Computed values

GGA-PBEsol run on cubic silver(I) oxide (#224) finished: unit-cell parameter a = 4.704 Å, theoretical density = 7.396 g/cm3, average distance from each atom to its closest neighbor = 2.037 Å, smallest first-neighbour distance of oxygen = 2.037 Å, maximum first-shell bond length around oxygen = 2.037 Å [experiment: a = 4.74 Å (C3 (cuprite type), diffraction), density 7.14 g/cm³ (298 K)]
r²SCAN run on Si5C3 (Pm), +1% uniaxial strain along [100] finished: unit-cell parameter a = 5.792 Å, cell length b = 3.170 Å, unit-cell edge length c = 5.894 Å, theoretical density = 2.864 g/cm3, average distance from each atom to its closest neighbor = 1.845 Å, smallest first-neighbour distance of silicon = 1.847 Å
GGA-PBEsol run on CsBrF (#139), under biaxial strain of +1.5% in the (001) plane finished: unit-cell parameter a = 4.343 Å, unit-cell edge length c = 19.47 Å, theoretical density = 4.193 g/cm3, average distance from each atom to its closest neighbor = 2.559 Å, smallest first-neighbour distance of fluorine = 2.406 Å, maximum first-shell bond length around fluorine = 2.406 Å
PBE+D3(BJ) run on PbSiP2 (#160), under biaxial strain of +1.6% in the (0001) plane finished: unit-cell parameter a = 3.794 Å, theoretical density = 4.720 g/cm3, average distance from each atom to its closest neighbor = 2.352 Å, smallest first-neighbour distance of phosphorus = 2.194 Å, maximum first-shell bond length around phosphorus = 2.372 Å, strain along the (0001) plane normal = -0.500 %
PBE+D3(BJ) run on nickel cadmium oxide (NiCdO4) (#38), external pressure of 15 GPa finished: unit-cell parameter a = 3.648 Å, cell length b = 2.940 Å, theoretical density = 6.605 g/cm3, average distance from each atom to its closest neighbor = 1.920 Å, smallest first-neighbour distance of oxygen = 1.873 Å, maximum first-shell bond length around oxygen = 2.463 Å
PBE+U run on KFeSi2O6 (C2/c) finished: unit-cell parameter a = 9.893 Å, cell length b = 9.185 Å, unit-cell edge length c = 5.417 Å, conventional unit-cell parameter β = 105.1 deg
r²SCAN run on Sn2CSi5 (#35), external pressure of 3 GPa finished: unit-cell parameter a = 7.540 Å, cell length b = 7.679 Å, unit-cell edge length c = 5.459 Å, theoretical density = 4.096 g/cm3, average distance from each atom to its closest neighbor = 2.190 Å, smallest first-neighbour distance of tin = 2.272 Å
GGA-PBEsol run on hafnium tungsten molybdenum nitride (HfW2Mo3N6) (#164) finished: unit-cell parameter a = 2.860 Å, unit-cell edge length c = 17.15 Å, theoretical density = 12.55 g/cm3, average distance from each atom to its closest neighbor = 2.170 Å, smallest first-neighbour distance of nitrogen = 2.158 Å, maximum first-shell bond length around nitrogen = 2.242 Å
GGA-PBEsol run on C14 TiFe2, under biaxial strain of -1% in the (11-20) plane finished: unit-cell parameter a = 4.611 Å, unit-cell edge length c = 7.551 Å, theoretical density = 7.548 g/cm3, average distance from each atom to its closest neighbor = 2.407 Å, smallest first-neighbour distance of titanium = 2.690 Å, maximum first-shell bond length around titanium = 2.858 Å [experiment: unstrained TiFe2 (C14, P63/mmc): a = 4.77, c = 7.75 Å]
GGA-PBEsol run on TiTaW2Mo4 (R-3m), +0.5% biaxial strain in the (0001) plane finished: unit-cell parameter a = 4.476 Å, unit-cell edge length c = 21.72 Å, theoretical density = 12.96 g/cm3, average distance from each atom to its closest neighbor = 2.699 Å, smallest first-neighbour distance of tantalum = 2.723 Å, maximum first-shell bond length around tantalum = 2.740 Å
r2SCAN+D3(BJ) run on W2S3Se (P3m1), at 1.5 GPa finished: unit-cell parameter a = 3.187 Å, unit-cell edge length c = 12.31 Å, theoretical density = 8.324 g/cm3, average distance from each atom to its closest neighbor = 2.422 Å
GGA-PBE run on ZrSn2GeSi2N8 (#6), -1.5% [001] uniaxial strain finished: unit-cell parameter a = 8.345 Å, cell length b = 3.211 Å, unit-cell edge length c = 8.338 Å, theoretical density = 4.807 g/cm3, average distance from each atom to its closest neighbor = 1.854 Å, smallest first-neighbour distance of germanium = 1.836 Å
GGA-PBEsol run on Ca-Ga compound CaGa2 (#191) (remark: doubtful) finished: unit-cell parameter a = 4.315 Å, unit-cell edge length c = 3.998 Å [experiment: a = 4.323, c = 4.323 Å (AlB2 type)]
PBE+D3(BJ) run on MoWTe4 (P-6m2), at 3 GPa finished: unit-cell parameter a = 3.442 Å, unit-cell edge length c = 13.33 Å, theoretical density = 9.594 g/cm3, average distance from each atom to its closest neighbor = 2.699 Å, average distance from the W site to its 6 nearest neighbors = 2.704 Å
GGA-PBEsol run on gallium aluminum oxide (GaAl3O6) (#146) finished: unit-cell parameter a = 4.835 Å, unit-cell edge length c = 13.13 Å, theoretical density = 4.623 g/cm3, average distance from each atom to its closest neighbor = 1.874 Å
PBE+D3(BJ) run on zinc tin oxide (ZnSn3O4) (#107), -2% [001] uniaxial strain finished: unit-cell parameter a = 5.449 Å, unit-cell edge length c = 9.029 Å, theoretical density = 6.014 g/cm3, average distance from each atom to its closest neighbor = 2.102 Å, smallest first-neighbour distance of zinc = 2.023 Å, maximum first-shell bond length around zinc = 2.023 Å